Computed values

| formula | symmetry | system | theory | theoretical energy gap [eV] | experimental value |
|---|---|---|---|---|---|
| Hf3NbC4 | Pm-3m | in the unit cell of Ta3NbC4 | rev-vdW-DF2 | 0.00 | - |
| ZnS (zinc monosulfide) | F-43m | in the unit cell of ZnSe | HSE06@PBE | 2.63 | unstrained ZnS (cubic, F-43m): band gap 3.8 eV (single crystal) |